Relaxed structures from a DFT study of these cases, among others:
- the reaction 1/2 H2(g) → H(surface) on initially bare NbN(100), after adsorbing 1.3 H per nm²
- the reaction H(g) → H(surface) on initially bare NbN(100), after adsorbing 1.3 H per nm²
- the removal of one surface atom as NbH(g) on initially bare NbN(100), after adsorbing 1.3 H per nm²
- the removal of one surface atom as Nb(g) on bare NbN(100)
- the reaction 1/2 H2(g) → H(surface) on initially bare NbN(100), after adsorbing 2.6 H per nm²
- the reaction H(g) → H(surface) on initially bare NbN(100), after adsorbing 2.6 H per nm²
- the removal of one surface atom as NbH(g) on initially bare NbN(100), after adsorbing 2.6 H per nm²
- the reaction 1/2 H2(g) → H(surface) on initially bare NbN(100), after adsorbing 5.2 H per nm²

They can include metastable forms and reference structures, such as a clean host or a free molecule. Learned potentials proposed many of the starting structures, and made any amorphous part.

The starting surface (32 N and 32 Nb atoms), relaxed in r2SCAN+rVV10 with the first 32 atoms held:
64
Lattice="8.8053 0 0 0 8.8053 0 0 0 26" pbc="T T F"
N 0 0 2
Nb 2.201 0 2
N 4.403 0 2
Nb 6.604 0 2
Nb 0 2.201 2
N 2.201 2.201 2
Nb 4.403 2.201 2
N 6.604 2.201 2
N 0 4.403 2
Nb 2.201 4.403 2
N 4.403 4.403 2
Nb 6.604 4.403 2
Nb 0 6.604 2
N 2.201 6.604 2
Nb 4.403 6.604 2
N 6.604 6.604 2
Nb 0 0 4.201
N 2.201 0 4.201
Nb 4.403 0 4.201
N 6.604 0 4.201
N 0 2.201 4.201
Nb 2.201 2.201 4.201
N 4.403 2.201 4.201
Nb 6.604 2.201 4.201
Nb 0 4.403 4.201
N 2.201 4.403 4.201
Nb 4.403 4.403 4.201
N 6.604 4.403 4.201
N 0 6.604 4.201
Nb 2.201 6.604 4.201
N 4.403 6.604 4.201
Nb 6.604 6.604 4.201
N 4.284 0.12 6.399
N 8.687 0.119 6.399
N 2.319 2.081 6.399
N 6.722 2.081 6.399
N 4.284 4.522 6.399
N 8.687 4.522 6.399
N 2.319 6.484 6.399
N 6.722 6.484 6.399
Nb 0.117 2.319 6.466
Nb 4.519 2.319 6.467
Nb 2.084 4.285 6.466
Nb 6.487 4.284 6.466
Nb 0.116 6.722 6.467
Nb 4.52 6.722 6.467
Nb 2.084 8.687 6.466
Nb 6.487 8.687 6.465
Nb 2.18 2.223 8.453
Nb 6.58 2.224 8.453
Nb 0.023 4.381 8.453
Nb 4.424 4.379 8.452
Nb 2.179 6.627 8.453
Nb 6.582 6.626 8.453
Nb 0.023 8.783 8.453
Nb 4.424 8.784 8.453
N 2.211 0.01 8.757
N 6.613 0.01 8.755
N 4.393 2.191 8.757
N 8.795 2.192 8.754
N 2.211 4.413 8.755
N 6.613 4.413 8.755
N 4.393 6.594 8.754
N 8.796 6.594 8.756

The surface at one coverage (1 H, 32 N and 32 Nb atoms), relaxed in r2SCAN+rVV10 with the first 32 atoms held:
65
Lattice="8.8053 0 0 0 8.8053 0 0 0 26" pbc="T T F"
N 0 0 2
Nb 2.201 0 2
N 4.403 0 2
Nb 6.604 0 2
Nb 0 2.201 2
N 2.201 2.201 2
Nb 4.403 2.201 2
N 6.604 2.201 2
N 0 4.403 2
Nb 2.201 4.403 2
N 4.403 4.403 2
Nb 6.604 4.403 2
Nb 0 6.604 2
N 2.201 6.604 2
Nb 4.403 6.604 2
N 6.604 6.604 2
Nb 0 0 4.201
N 2.201 0 4.201
Nb 4.403 0 4.201
N 6.604 0 4.201
N 0 2.201 4.201
Nb 2.201 2.201 4.201
N 4.403 2.201 4.201
Nb 6.604 2.201 4.201
Nb 0 4.403 4.201
N 2.201 4.403 4.201
Nb 4.403 4.403 4.201
N 6.604 4.403 4.201
N 0 6.604 4.201
Nb 2.201 6.604 4.201
N 4.403 6.604 4.201
Nb 6.604 6.604 4.201
N 0.134 0.131 6.396
N 4.531 0.128 6.398
N 2.103 2.093 6.405
N 6.499 2.095 6.351
N 0.124 4.528 6.403
N 4.532 4.537 6.397
N 2.089 6.494 6.403
N 6.494 6.505 6.405
Nb 4.326 2.332 6.48
Nb 8.676 2.323 6.482
Nb 2.333 4.291 6.475
Nb 6.725 4.274 6.482
Nb 4.294 6.731 6.473
Nb 8.692 6.737 6.476
Nb 2.329 8.698 6.47
Nb 6.736 8.728 6.479
Nb 2.199 2.221 8.459
Nb 4.366 4.379 8.456
Nb 8.789 4.383 8.457
Nb 2.226 6.625 8.458
Nb 6.623 6.596 8.459
Nb 4.377 8.774 8.455
Nb 8.778 8.769 8.456
Nb 6.641 2.243 8.631
N 0.026 2.183 8.732
N 4.392 2.188 8.71
N 6.588 4.428 8.734
N 6.591 8.794 8.709
N 2.191 0.009 8.751
N 2.188 4.415 8.76
N 0.012 6.59 8.757
N 4.413 6.592 8.757
H 6.649 2.252 10.44

A gas (1 H and 1 Nb atoms, net moment 4 μB), relaxed in r2SCAN+rVV10:
2
pbc="F F F"
Nb -0.034 0.007 -0.881
H 0.034 -0.007 0.881

The surface at one coverage (2 H, 32 N and 32 Nb atoms), relaxed in r2SCAN+rVV10 with the first 32 atoms held:
66
Lattice="8.8053 0 0 0 8.8053 0 0 0 26" pbc="T T F"
N 0 0 2
Nb 2.201 0 2
N 4.403 0 2
Nb 6.604 0 2
Nb 0 2.201 2
N 2.201 2.201 2
Nb 4.403 2.201 2
N 6.604 2.201 2
N 0 4.403 2
Nb 2.201 4.403 2
N 4.403 4.403 2
Nb 6.604 4.403 2
Nb 0 6.604 2
N 2.201 6.604 2
Nb 4.403 6.604 2
N 6.604 6.604 2
Nb 0 0 4.201
N 2.201 0 4.201
Nb 4.403 0 4.201
N 6.604 0 4.201
N 0 2.201 4.201
Nb 2.201 2.201 4.201
N 4.403 2.201 4.201
Nb 6.604 2.201 4.201
Nb 0 4.403 4.201
N 2.201 4.403 4.201
Nb 4.403 4.403 4.201
N 6.604 4.403 4.201
N 0 6.604 4.201
Nb 2.201 6.604 4.201
N 4.403 6.604 4.201
Nb 6.604 6.604 4.201
N 0.097 0.097 6.351
N 4.491 0.087 6.415
N 2.068 2.069 6.403
N 6.459 2.056 6.392
N 0.088 4.491 6.415
N 4.5 4.499 6.351
N 2.057 6.459 6.392
N 6.471 6.471 6.403
Nb 4.272 2.321 6.484
Nb 8.66 2.271 6.494
Nb 2.321 4.274 6.488
Nb 6.675 4.257 6.487
Nb 4.258 6.673 6.494
Nb 8.675 6.724 6.485
Nb 2.272 8.66 6.487
Nb 6.724 8.676 6.487
Nb 4.421 0.003 8.466
Nb 2.222 2.226 8.461
Nb 6.647 2.243 8.46
Nb 0.019 4.406 8.466
Nb 2.244 6.645 8.461
Nb 6.626 6.629 8.461
Nb 4.355 4.371 8.636
Nb 8.759 8.772 8.636
N 2.214 0.019 8.708
N 6.581 0.021 8.739
N 0.02 2.21 8.722
N 4.422 2.18 8.723
N 2.178 4.424 8.741
N 6.616 4.421 8.707
N 0.019 6.582 8.725
N 4.423 6.613 8.722
H 4.357 4.355 10.44
H 8.759 8.756 10.441

The surface at one coverage (4 H, 32 N and 32 Nb atoms), relaxed in r2SCAN+rVV10 with the first 32 atoms held:
68
Lattice="8.8053 0 0 0 8.8053 0 0 0 26" pbc="T T F"
N 0 0 2
Nb 2.201 0 2
N 4.403 0 2
Nb 6.604 0 2
Nb 0 2.201 2
N 2.201 2.201 2
Nb 4.403 2.201 2
N 6.604 2.201 2
N 0 4.403 2
Nb 2.201 4.403 2
N 4.403 4.403 2
Nb 6.604 4.403 2
Nb 0 6.604 2
N 2.201 6.604 2
Nb 4.403 6.604 2
N 6.604 6.604 2
Nb 0 0 4.201
N 2.201 0 4.201
Nb 4.403 0 4.201
N 6.604 0 4.201
N 0 2.201 4.201
Nb 2.201 2.201 4.201
N 4.403 2.201 4.201
Nb 6.604 2.201 4.201
Nb 0 4.403 4.201
N 2.201 4.403 4.201
Nb 4.403 4.403 4.201
N 6.604 4.403 4.201
N 0 6.604 4.201
Nb 2.201 6.604 4.201
N 4.403 6.604 4.201
Nb 6.604 6.604 4.201
N 4.292 0.146 6.399
N 8.686 0.098 6.438
N 2.312 2.138 6.403
N 6.715 2.09 6.41
N 4.255 4.549 6.405
N 8.655 4.492 6.363
N 2.281 6.536 6.444
N 6.68 6.485 6.368
Nb 0.095 2.3 6.466
Nb 4.519 2.348 6.463
Nb 6.451 4.304 6.452
Nb 2.065 4.355 6.482
Nb 0.06 6.695 6.457
Nb 4.494 6.737 6.458
Nb 2.076 8.724 6.489
Nb 6.503 8.671 6.482
H 8.526 6.287 8.339
Nb 4.438 0.002 8.449
Nb 8.781 4.242 8.404
Nb 0.122 0.046 8.541
Nb 6.591 2.143 8.461
Nb 2.211 2.281 8.456
Nb 4.421 4.382 8.46
Nb 2.264 6.624 8.542
Nb 6.465 6.617 8.54
N 2.306 0.1 8.696
N 6.605 4.354 8.671
N 6.633 8.791 8.737
N 0.012 2.122 8.817
N 4.406 2.203 8.755
N 2.175 4.436 8.783
N 4.334 6.608 8.805
N 0.778 7.34 10.069
H 6.83 6.515 10.347
H 0.028 6.779 10.471
H 1.265 7.816 10.826

The surface at one coverage (6 H, 32 N and 32 Nb atoms), relaxed in r2SCAN+rVV10 with the first 32 atoms held:
70
Lattice="8.8053 0 0 0 8.8053 0 0 0 26" pbc="T T F"
N 0 0 2
Nb 2.201 0 2
N 4.403 0 2
Nb 6.604 0 2
Nb 0 2.201 2
N 2.201 2.201 2
Nb 4.403 2.201 2
N 6.604 2.201 2
N 0 4.403 2
Nb 2.201 4.403 2
N 4.403 4.403 2
Nb 6.604 4.403 2
Nb 0 6.604 2
N 2.201 6.604 2
Nb 4.403 6.604 2
N 6.604 6.604 2
Nb 0 0 4.201
N 2.201 0 4.201
Nb 4.403 0 4.201
N 6.604 0 4.201
N 0 2.201 4.201
Nb 2.201 2.201 4.201
N 4.403 2.201 4.201
Nb 6.604 2.201 4.201
Nb 0 4.403 4.201
N 2.201 4.403 4.201
Nb 4.403 4.403 4.201
N 6.604 4.403 4.201
N 0 6.604 4.201
Nb 2.201 6.604 4.201
N 4.403 6.604 4.201
Nb 6.604 6.604 4.201
Nb 2.091 0.106 6.434
Nb 4.445 2.121 6.448
N 2.257 2.326 6.444
N 6.663 2.282 6.395
N 4.258 4.313 6.372
N 8.673 4.255 6.416
Nb 6.474 4.492 6.444
N 2.305 6.722 6.366
N 6.711 6.684 6.409
N 8.722 8.649 6.382
Nb 6.539 0.07 6.536
Nb 0.072 2.053 6.51
Nb 2.063 4.534 6.514
Nb 0.142 6.452 6.454
Nb 4.481 6.509 6.507
N 4.326 8.72 6.459
Nb 6.723 2.227 8.441
H 4.652 2.457 8.39
Nb 4.447 4.508 8.423
Nb 4.414 0.06 8.537
Nb 8.721 0.072 8.541
Nb 2.21 2.212 8.501
Nb 0.045 4.388 8.47
Nb 6.556 6.586 8.466
N 2.117 8.735 8.541
Nb 2.215 6.496 8.613
N 8.782 6.596 8.624
N 6.627 4.415 8.739
N 2.25 4.348 8.794
N 4.378 6.709 8.765
N 6.576 8.803 8.827
N 0.073 2.216 8.85
H 3.608 1.453 9.759
H 2.08 6.597 10.455
N 0.191 8.669 10.821
H 0.871 7.901 10.908
H 0.588 0.69 11.256
H 8.154 8.417 11.328

The surface at one coverage (8 H, 32 N and 32 Nb atoms), relaxed in r2SCAN+rVV10 with the first 32 atoms held:
72
Lattice="8.8053 0 0 0 8.8053 0 0 0 26" pbc="T T F"
N 0 0 2
Nb 2.201 0 2
N 4.403 0 2
Nb 6.604 0 2
Nb 0 2.201 2
N 2.201 2.201 2
Nb 4.403 2.201 2
N 6.604 2.201 2
N 0 4.403 2
Nb 2.201 4.403 2
N 4.403 4.403 2
Nb 6.604 4.403 2
Nb 0 6.604 2
N 2.201 6.604 2
Nb 4.403 6.604 2
N 6.604 6.604 2
Nb 0 0 4.201
N 2.201 0 4.201
Nb 4.403 0 4.201
N 6.604 0 4.201
N 0 2.201 4.201
Nb 2.201 2.201 4.201
N 4.403 2.201 4.201
Nb 6.604 2.201 4.201
Nb 0 4.403 4.201
N 2.201 4.403 4.201
Nb 4.403 4.403 4.201
N 6.604 4.403 4.201
N 0 6.604 4.201
Nb 2.201 6.604 4.201
N 4.403 6.604 4.201
Nb 6.604 6.604 4.201
N 6.701 2.352 6.343
Nb 6.514 0.159 6.449
N 4.303 4.303 6.366
N 8.698 4.352 6.437
Nb 2.119 4.505 6.438
N 2.374 6.698 6.401
N 6.766 6.746 6.403
N 4.35 8.703 6.377
N 8.739 8.757 6.393
Nb 0.074 2.145 6.485
Nb 4.53 2.107 6.52
N 2.296 2.283 6.456
Nb 6.484 4.543 6.518
Nb 4.571 6.483 6.464
Nb 0.153 6.553 6.479
Nb 2.155 0.086 6.55
H 8.541 1.935 8.401
Nb 6.497 2.126 8.485
Nb 2.166 2.265 8.545
Nb 8.793 4.435 8.494
Nb 2.184 6.643 8.468
Nb 6.581 6.584 8.46
Nb 4.278 0.064 8.634
Nb 4.532 4.397 8.638
N 2.28 4.495 8.581
N 4.406 6.614 8.639
Nb 0.089 8.666 8.586
N 6.567 8.758 8.589
N 4.298 2.243 8.749
N 2.181 0.028 8.838
N 6.662 4.368 8.763
N 8.796 6.559 8.798
H 0.724 3.028 9.716
H 8.729 0.261 10.368
H 4.429 0.032 10.45
H 4.533 4.452 10.455
N 6.538 2.026 10.763
H 5.815 1.353 11.026
H 7.431 1.673 11.102
H 6.314 2.917 11.196

The surface at one coverage (12 H, 32 N and 32 Nb atoms), relaxed in r2SCAN+rVV10 with the first 32 atoms held:
76
Lattice="8.8053 0 0 0 8.8053 0 0 0 26" pbc="T T F"
N 0 0 2
Nb 2.201 0 2
N 4.403 0 2
Nb 6.604 0 2
Nb 0 2.201 2
N 2.201 2.201 2
Nb 4.403 2.201 2
N 6.604 2.201 2
N 0 4.403 2
Nb 2.201 4.403 2
N 4.403 4.403 2
Nb 6.604 4.403 2
Nb 0 6.604 2
N 2.201 6.604 2
Nb 4.403 6.604 2
N 6.604 6.604 2
Nb 0 0 4.201
N 2.201 0 4.201
Nb 4.403 0 4.201
N 6.604 0 4.201
N 0 2.201 4.201
Nb 2.201 2.201 4.201
N 4.403 2.201 4.201
Nb 6.604 2.201 4.201
Nb 0 4.403 4.201
N 2.201 4.403 4.201
Nb 4.403 4.403 4.201
N 6.604 4.403 4.201
N 0 6.604 4.201
Nb 2.201 6.604 4.201
N 4.403 6.604 4.201
Nb 6.604 6.604 4.201
N 2.362 6.512 6.346
N 4.274 0.083 6.372
N 8.683 0.094 6.36
Nb 0.033 2.295 6.416
N 4.389 4.471 6.376
N 6.766 6.514 6.353
N 2.234 2.116 6.46
N 6.623 2.105 6.463
Nb 2.144 4.348 6.48
Nb 6.615 4.34 6.475
N 8.784 4.527 6.458
Nb 0.158 6.72 6.529
Nb 4.565 6.74 6.463
Nb 2.076 8.674 6.495
Nb 6.484 8.686 6.516
Nb 4.44 2.227 6.575
Nb 4.411 4.407 8.415
H 2.386 4.661 8.415
H 6.462 4.653 8.43
N 0.005 2.089 8.518
Nb 2.215 2.243 8.549
Nb 8.798 4.319 8.531
Nb 2.196 6.713 8.496
Nb 6.582 6.702 8.498
Nb 4.428 0.093 8.635
Nb 6.592 2.249 8.555
N 4.388 6.626 8.649
Nb 8.796 8.707 8.61
N 2.187 0.097 8.686
N 6.611 0.101 8.725
N 8.792 6.513 8.742
N 4.402 2.269 8.858
H 1.435 3.598 9.802
H 7.391 3.591 9.823
H 0.007 8.655 10.474
H 4.408 8.745 10.485
N 2.206 6.833 10.796
N 6.589 6.816 10.803
H 1.392 7.413 11.018
H 7.418 7.374 11.022
H 3.039 7.364 11.056
H 5.772 7.369 11.067
H 2.161 5.971 11.328
H 6.614 5.952 11.332

The surface at one coverage (16 H, 32 N and 32 Nb atoms), relaxed in r2SCAN+rVV10 with the first 32 atoms held:
80
Lattice="8.8053 0 0 0 8.8053 0 0 0 26" pbc="T T F"
N 0 0 2
Nb 2.201 0 2
N 4.403 0 2
Nb 6.604 0 2
Nb 0 2.201 2
N 2.201 2.201 2
Nb 4.403 2.201 2
N 6.604 2.201 2
N 0 4.403 2
Nb 2.201 4.403 2
N 4.403 4.403 2
Nb 6.604 4.403 2
Nb 0 6.604 2
N 2.201 6.604 2
Nb 4.403 6.604 2
N 6.604 6.604 2
Nb 0 0 4.201
N 2.201 0 4.201
Nb 4.403 0 4.201
N 6.604 0 4.201
N 0 2.201 4.201
Nb 2.201 2.201 4.201
N 4.403 2.201 4.201
Nb 6.604 2.201 4.201
Nb 0 4.403 4.201
N 2.201 4.403 4.201
Nb 4.403 4.403 4.201
N 6.604 4.403 4.201
N 0 6.604 4.201
Nb 2.201 6.604 4.201
N 4.403 6.604 4.201
Nb 6.604 6.604 4.201
N 0.113 4.42 6.347
N 4.455 0.146 6.362
N 2.105 2.043 6.359
N 6.494 2.159 6.425
Nb 2.338 4.241 6.437
N 4.503 4.546 6.374
N 2.144 6.445 6.357
N 6.541 6.547 6.434
N 0.074 0.022 6.453
Nb 8.733 2.227 6.503
Nb 4.276 2.35 6.479
Nb 6.694 4.345 6.517
Nb 8.771 6.63 6.513
Nb 4.312 6.727 6.481
Nb 2.283 8.659 6.501
Nb 6.66 8.758 6.475
H 6.288 0.093 8.393
Nb 0.032 0.005 8.523
Nb 4.272 0.003 8.484
H 0.211 2.337 8.47
Nb 2.316 2.258 8.487
Nb 6.538 2.288 8.477
Nb 8.784 4.418 8.514
H 0.228 6.477 8.476
Nb 6.531 6.517 8.482
Nb 2.325 6.581 8.494
N 2.219 4.413 8.606
Nb 4.447 4.386 8.627
N 4.465 2.174 8.744
N 4.464 6.62 8.748
N 2.06 0.016 8.791
N 6.65 4.415 8.814
H 7.673 1.171 9.692
H 7.633 7.66 9.674
H 0.136 4.423 10.421
H 4.288 4.388 10.501
N 4.723 0.014 10.804
N 2.136 2.493 10.79
N 2.144 6.322 10.794
H 1.322 3.113 10.899
H 1.332 5.692 10.882
H 5.739 8.79 10.889
H 2.964 3.016 11.085
H 2.971 5.797 11.087
H 4.41 0.862 11.264
H 4.361 8.012 11.302
H 2 1.67 11.366
H 1.994 7.126 11.393
